Zn2IrRuCo2Ta2 (P-4m2) was studied in r²SCAN, where its 11 component of the elastic stiffness tensor in Voigt notation equals 364 GPa, its 12 component of the elastic stiffness tensor in Voigt notation equals 106 GPa, its 13 component of the elastic stiffness tensor in Voigt notation equals 193 GPa, its 33 component of the elastic stiffness tensor in Voigt notation equals 288 GPa, its 44 component of the elastic stiffness tensor in Voigt notation equals 119 GPa and its 66 component of the elastic stiffness tensor in Voigt notation equals 37.4 GPa.

PtSr2Si3 (Fmmm) was studied in r²SCAN, where its 11 component of the elastic stiffness tensor in Voigt notation equals 184 GPa, its 12 component of the elastic stiffness tensor in Voigt notation equals 28.1 GPa, its 13 component of the elastic stiffness tensor in Voigt notation equals 56.9 GPa, its 22 component of the elastic stiffness tensor in Voigt notation equals 107 GPa, its 23 component of the elastic stiffness tensor in Voigt notation equals 28.2 GPa and its 33 component of the elastic stiffness tensor in Voigt notation equals 184 GPa.

V6SiAs (Pm-3) was studied in r²SCAN, where its 11 component of the elastic stiffness tensor in Voigt notation equals 342 GPa, its 12 component of the elastic stiffness tensor in Voigt notation equals 139 GPa and its 44 component of the elastic stiffness tensor in Voigt notation equals 93.5 GPa.

Within r²SCAN, BiPd5Mg4 (P4/mmm) is found to have a 11 component of the elastic stiffness tensor in Voigt notation of 114 GPa, a 12 component of the elastic stiffness tensor in Voigt notation of 110 GPa, a 13 component of the elastic stiffness tensor in Voigt notation of 83.2 GPa, a 33 component of the elastic stiffness tensor in Voigt notation of 149 GPa, a 44 component of the elastic stiffness tensor in Voigt notation of 42.9 GPa and a 66 component of the elastic stiffness tensor in Voigt notation of 52.4 GPa.

1T-cobalt ditelluride was studied in r²SCAN+rVV10, where its 11 component of the elastic stiffness tensor in Voigt notation equals 132 GPa, its 12 component of the elastic stiffness tensor in Voigt notation equals 52.4 GPa, its 13 component of the elastic stiffness tensor in Voigt notation equals 30.6 GPa, its 33 component of the elastic stiffness tensor in Voigt notation equals 53.9 GPa, its 44 component of the elastic stiffness tensor in Voigt notation equals 16.6 GPa and its 14 component of the elastic stiffness tensor in Voigt notation equals -8.4 GPa.

Within r²SCAN, Au3Ag2 (I4/mmm) is found to have a 11 component of the elastic stiffness tensor in Voigt notation of 172 GPa, a 12 component of the elastic stiffness tensor in Voigt notation of 104 GPa, a 13 component of the elastic stiffness tensor in Voigt notation of 123 GPa, a 33 component of the elastic stiffness tensor in Voigt notation of 154 GPa, a 44 component of the elastic stiffness tensor in Voigt notation of 37.1 GPa and a 66 component of the elastic stiffness tensor in Voigt notation of 16.1 GPa.

Within r²SCAN+rVV10, Bi2TlCl7 (P-1) is found to have a 24 component of the elastic stiffness tensor in Voigt notation of -0.9 GPa, a 25 component of the elastic stiffness tensor in Voigt notation of -1.6 GPa, a 26 component of the elastic stiffness tensor in Voigt notation of -0.1 GPa, a 34 component of the elastic stiffness tensor in Voigt notation of 1.7 GPa, a 35 component of the elastic stiffness tensor in Voigt notation of 4.2 GPa and a 36 component of the elastic stiffness tensor in Voigt notation of 0.1 GPa.

Within r²SCAN, CuGaAl4Se8 (P-42m) is found to have a 11 component of the elastic stiffness tensor in Voigt notation of 70.3 GPa, a 12 component of the elastic stiffness tensor in Voigt notation of 41.4 GPa, a 13 component of the elastic stiffness tensor in Voigt notation of 30.8 GPa, a 33 component of the elastic stiffness tensor in Voigt notation of 65.1 GPa, a 44 component of the elastic stiffness tensor in Voigt notation of 32.5 GPa and a 66 component of the elastic stiffness tensor in Voigt notation of 46.1 GPa.